Simulation summary

We ran RPBE//rev-vdW-DF2 on CH3O adsorbed on Si/Ti-terminated Ti5Si3(0001) (cell cross-section 1.44 nm^2) (remark: not checked against measurements; the program warned about an electronic state) and found that its average formation energy ΔE_form per adsorbed species at 0.7 adsorbates/nm², with gaseous CH4, H2O and H2 as references is -0.55 eV, its average formation energy ΔE_form per adsorbed species at 2.8 adsorbates/nm², with gaseous CH4, H2O and H2 as references is -0.26 eV, its average formation energy ΔE_form per adsorbed species at 3.5 adsorbates/nm², with gaseous CH4, H2O and H2 as references is -0.11 eV, its average formation energy ΔE_form per adsorbed species at 4.2 adsorbates/nm², with gaseous CH4, H2O and H2 as references is 0.00 eV and its average formation energy ΔE_form per adsorbed species at 5.6 adsorbates/nm², with gaseous CH4, H2O and H2 as references is 0.17 eV. We ran optB88-vdW//rev-vdW-DF2 on an EtCp overlayer on the (100) face of iridium (cell cross-section 1.86 nm^2) (remark: not checked against measurements) and found that its ΔEf per adsorbate at 0.5 nm^-2 vs. CH4(g) and H2(g), mean is 3.96 eV, its ΔEf per adsorbate at 1.1 nm^-2 vs. CH4(g) and H2(g), mean is 4.01 eV, its ΔEf per adsorbate at 1.6 nm^-2 vs. CH4(g) and H2(g), mean is 4.03 eV, its ΔEf per adsorbate at 2.1 nm^-2 vs. CH4(g) and H2(g), mean is 4.06 eV and its ΔEf per adsorbate at 2.7 nm^-2 vs. CH4(g) and H2(g), mean is 4.17 eV. We ran RPBE//rev-vdW-DF2 on Al(CH3)* on Al/Cu-terminated η2-CuAl(001) (b < c < a) (cell cross-section 1.23 nm^2) (remark: not checked against measurements; the surface itself rearranges; at best metastable in rev-vdW-DF2) and found that its E_f per adsorbate at 11.4 nm⁻² (average, referenced to Al(s), CH4(g) and H2(g)) is 1.23 eV. When an adlayer of atomic P on Al/Cu-terminated θ-CuAl2(101) (1.41 nm² cell) is calculated with r2SCAN+rVV10//rev-vdW-DF2 (remark: not checked against measurements; the surface itself rearranges), the ΔEf per adsorbate at 6.4 nm^-2 vs. PH3(g) and H2(g), mean is -0.87 eV and the ΔEf per adsorbate at 8.5 nm^-2 vs. PH3(g) and H2(g), mean is -0.72 eV.